Simulation summary

According to WC, a (010) slab of WRh₂ (Pnma) (6.5 Å film) has an average DOS within approximately ±0.2 eV of the Fermi level of 1.050 states/eV per atom.

According to TM, Ir2Sn3 (C2/c) has an average DOS within approximately ±0.2 eV of the Fermi level of 0.378 states/eV per atom.

At the r2SCAN+SOC level, a (101) slab of Zr₄CoGa (P4/mcc) (4.1 Å film) shows an average DOS within approximately ±0.2 eV of the Fermi level of 1.102 states/eV per atom.

At the DFT (PBEsol) level, a (10-10) slab of ZrCoZn (P-62m) (5.9 Å film) shows an average DOS within approximately ±0.2 eV of the Fermi level of 0.886 states/eV per atom.

At the DFT (PBEsol) level, a (010) slab of Zr₄Zn₂S (C2/m) (9.4 Å film) shows an average DOS within approximately ±0.2 eV of the Fermi level of 1.064 states/eV per atom.

According to DFT (PBEsol), a (100) slab of Nb₇Ru (I4/mmm) (11.4 Å film) (remark: doubtful) has an average DOS within approximately ±0.2 eV of the Fermi level of 0.853 states/eV per atom.

At the DFT (PBEsol) level, a film, in (010) orientation, of CaPtGa₂ (about 10 Å thick, with Eu for the outermost Ca) (remark: doubtful) shows an average DOS within approximately ±0.2 eV of the Fermi level of 0.826 states/eV per atom.

At the HSE06 hybrid DFT level, Ba₂IrO₄ (I4/mmm) shows an average DOS within approximately ±0.2 eV of the Fermi level of 0.338 states/eV per atom.

According to WC, the (001) surface of AgSn2Bi (P21/m) (11.1 Å film) has an average DOS within approximately ±0.2 eV of the Fermi level of 0.437 states/eV per atom.

At the HSE06 hybrid DFT level, Sc₅CoNi₄ (P4/mmm) shows an average DOS within approximately ±0.2 eV of the Fermi level of 0.427 states/eV per atom, a spin polarisation near the Fermi level of 17.05 % and a largest on-site spin moment of 1.465 μ_B.

At the HISS level, the (110) surface of Sc4ZrRu5 (P4/mmm) (9.0 Å film) shows an average DOS within approximately ±0.2 eV of the Fermi level of 0.539 states/eV per atom.

According to DFT-LDA, a (110) slab of HfPdCuGa (F-43m) (4.4 Å film) has an average DOS within approximately ±0.2 eV of the Fermi level of 0.615 states/eV per atom.

According to PBEsol+SOC, a (100) slab of UCoP₂ (P4/nmm) (7.3 Å film) (remark: doubtful) has an average DOS within approximately ±0.2 eV of the Fermi level of 1.736 states/eV per atom, a largest on-site spin moment of 0.684 μ_B and a maximum absolute site-resolved orbital moment m_orb of 0.602 μ_B.

At the DFT (PBEsol) level, Zr₂AuZn (P4/mmm) shows an average DOS within approximately ±0.2 eV of the Fermi level of 0.973 states/eV per atom, a Fermi velocity averaged over the Fermi surface of 3.558 10⁵ m/s, a G_H of 33.05 GPa, a Hill-averaged Young's modulus of 91.07 GPa, a C11 of 133.8 GPa and a C12 of 108.7 GPa.

According to r2SCAN meta-GGA, the (100) surface of LaPdSb2 (P4/nmm) (9.0 Å film) has an average DOS within approximately ±0.2 eV of the Fermi level of 0.663 states/eV per atom.

At the TM level, the (11-20) surface of CaYSeS (R3m) (9.9 Å film) shows an average DOS within approximately ±0.2 eV of the Fermi level of 0.554 states/eV per atom.

According to DFT (PBEsol), a (110) slab of HfNbTi₃C₅ (I4mm) (4.4 Å film) has an average DOS within approximately ±0.2 eV of the Fermi level of 0.255 states/eV per atom.

At the r2SCAN+SOC level, Sb₃Te₂ (R-3m) shows an average DOS within approximately ±0.2 eV of the Fermi level of 0.536 states/eV per atom.

At the HSEsol level, a (101) slab of BaCaZn (P4/nmm) (11.1 Å film) (remark: doubtful) shows an average DOS within approximately ±0.2 eV of the Fermi level of 0.966 states/eV per atom.

At the HSE06 hybrid DFT level, a (11-20) slab of AuInSb (P3m1) (6.1 Å film) shows an average DOS within approximately ±0.2 eV of the Fermi level of 0.272 states/eV per atom.

According to EV93, a (010) slab of BaAg₂VS₄ (I222) (10.5 Å film) has an average DOS within approximately ±0.2 eV of the Fermi level of 0.265 states/eV per atom, a spin polarisation near the Fermi level of 100 % and a largest on-site spin moment of 1.664 μ_B.

At the r2SCAN+SOC level, a (100) slab of Y₂Cu₂Ga (Immm) (8.2 Å film) shows an average DOS within approximately ±0.2 eV of the Fermi level of 0.828 states/eV per atom.

According to r2SCAN+D3(BJ), a sheet of SbSe2 (P-3m1) (3 layers) has an average DOS within approximately ±0.2 eV of the Fermi level of 0.548 states/eV per atom.

At the DFT (PBEsol) level, a (010) slab of MgRhSi₂ (Cmcm) (8.9 Å film) shows an average DOS within approximately ±0.2 eV of the Fermi level of 0.342 states/eV per atom.